According to HSE06, an O vacancy (charge +1; the missing O was bonded to 1 Ga and 2 Zn; nearest metals Ga at 1.8 Å, Zn at 2.0 Å, Zn at 2.2 Å, Zn at 3.0 Å and Ga at 3.6 Å) in InGaZnO4 in a low-density amorphous state at 5.24 g/cm³ (remark: not checked against measurements; a learned potential made the glass) has an energy with respect to the mean of the two adjacent charge states (positive means this state is never stable) of 1.11 eV.